According to r2SCAN-D4/SMD//B3LYP-D4, the aqueous reaction Si(NH2)2F-NHSiH3 + NH2O⁻ (Si–N scission, SiN_x cluster model) (3 further explicit waters, etchant at 1 mol/L, associative path) (remark: this method missed its lab check) has a Gibbs energy of the third intermediate relative to the separated reactants (adduct, 25 °C) of 2.0 kJ/mol, a Gibbs energy of the fourth transition state relative to the separated reactants (H transfer, 25 °C) of 20.7 kJ/mol, a Gibbs energy of the fourth intermediate relative to the separated reactants (adduct, 25 °C) of 26.9 kJ/mol and a Gibbs energy of the product complex relative to the separated reactants (25 °C) of -36.8 kJ/mol.
According to r2SCAN-D4/SMD//B3LYP-D4, the reaction in which OH⁻ cleaves the Ge–N bond of Ge(OH)3-NH2, a model fragment of an oxidised germanium nitride surface, in an aqueous medium (3 further explicit waters, etchant at 1 mol/L, associative path) (remark: this method missed its lab check) has a Gibbs energy of the third intermediate relative to the separated reactants (adduct, 25 °C) of -25.8 kJ/mol, a Gibbs energy of the fourth transition state relative to the separated reactants (Ge-N breaks, 25 °C) of -19.0 kJ/mol and a Gibbs energy of the product complex relative to the separated reactants (25 °C) of -37.5 kJ/mol.